PBE0-D3(BJ)//ωB97X-D3(BJ) run on gaseous Si(OMe)2(OtBu), name: (tert-butoxo)dimethoxosilicon (remark: not checked against measurements) finished: vertical ionization energy = 7.38 eV, ionization energy (adiabatic) = 5.89 eV, vertical EA = 0.32 eV, EA (adiabatic) = 1.27 eV, vertical detachment energy (VDE) of the anion = 2.09 eV
PBE0-D3(BJ)//ωB97X-D3(BJ) run on gaseous RuCp(SiH3)(CO), name: carbonyl(cyclopentadienyl)(silyl)ruthenium (remark: not checked against measurements) finished: vertical ionization energy = 7.87 eV, ionization energy (adiabatic) = 7.19 eV, vertical EA = 0.59 eV, adiabatic electron affinity (rearranged anion) = 1.33 eV, vertical photodetachment energy of the anion in its rearranged form = 2.25 eV
ωB97M-V//ωB97X-D3(BJ) run on gaseous Sn(SiH3)4, name: tetrakis(silyl)tin (remark: not checked against measurements) finished: vertical ionization energy = 9.23 eV, ionization energy (adiabatic) = 8.38 eV, EA (adiabatic) = 0.52 eV, vertical detachment energy (VDE) of the anion = 1.76 eV
B2GP-PLYP-D3(BJ)//ωB97X-D3(BJ) run on gaseous MoCl2(CO)3, name: tricarbonyldichloromolybdenum (remark: not checked against measurements; a ground state's spin is unsure) finished: vertical ionization energy = 8.84 eV, ionization energy (adiabatic) = 8.29 eV, vertical EA = 2.45 eV, EA (adiabatic) = 3.33 eV
B2GP-PLYP-D3(BJ)//ωB97X-D3(BJ) run on gaseous Mo(cod)(CO)2, name: dicarbonyl(1,5-cyclooctadiene)molybdenum (remark: not checked against measurements) finished: vertical ionization energy = 6.75 eV, ionization energy (adiabatic) = 6.57 eV, vertical EA = 0.87 eV, EA (adiabatic) = 1.08 eV, vertical detachment energy (VDE) of the anion = 1.41 eV
PBE0-D3(BJ)//ωB97X-D3(BJ) run on gaseous IrH(PF3)3, name: hydridotris(trifluorophosphine)iridium (remark: not checked against measurements) finished: vertical ionization energy = 8.90 eV, ionization energy (adiabatic) = 8.30 eV, vertical EA = 1.26 eV, EA (adiabatic) = 2.18 eV, vertical detachment energy (VDE) of the anion = 3.23 eV
r²SCAN-D4//ωB97X-D3(BJ) run on gaseous SiMe2(OH)2, name: dihydroxydimethylsilane (remark: not checked against measurements) finished: vertical ionization energy = 9.99 eV, ionization energy (adiabatic) = 9.26 eV
B2GP-PLYP-D3(BJ)//ωB97X-D3(BJ) run on gaseous InH(NMe2), name: (dimethylamido)hydridoindium (remark: not checked against measurements) finished: vertical ionization energy = 7.55 eV, ionization energy (adiabatic) = 6.42 eV, vertical EA = 1.11 eV, EA (adiabatic) = 1.62 eV, vertical detachment energy (VDE) of the anion = 1.89 eV
B2GP-PLYP-D3(BJ)//ωB97X-D3(BJ) run on gaseous ScBr2(NH2), name: amidodibromoscandium (remark: not checked against measurements) finished: vertical ionization energy = 10.16 eV, ionization energy (adiabatic) = 9.38 eV, vertical EA = 0.95 eV, EA (adiabatic) = 1.17 eV, vertical detachment energy (VDE) of the anion = 1.37 eV
B2GP-PLYP-D3(BJ)//ωB97X-D3(BJ) run on gaseous Mg(allyl)2, name: bis(allyl)magnesium (remark: not checked against measurements) finished: vertical ionization energy = 7.68 eV, ionization energy (adiabatic) = 7.20 eV, adiabatic electron affinity (rearranged anion) = 0.32 eV, vertical photodetachment energy of the anion in its rearranged form = 1.06 eV
ωB97M-V//ωB97X-D3(BJ) run on gaseous MgEtCl, name: chloro(ethyl)magnesium (remark: not checked against measurements) finished: vertical ionization energy = 9.28 eV, ionization energy (adiabatic) = 8.55 eV, EA (adiabatic) = 0.43 eV, vertical detachment energy (VDE) of the anion = 0.99 eV
PBE0-D3(BJ)//ωB97X-D3(BJ) run on gaseous TaF4(OiPr), name: tetrafluoro(isopropoxo)tantalum (remark: not checked against measurements) finished: vertical ionization energy = 11.61 eV, ionization energy (adiabatic) = 10.04 eV, EA (adiabatic) = 0.71 eV, vertical detachment energy (VDE) of the anion = 2.02 eV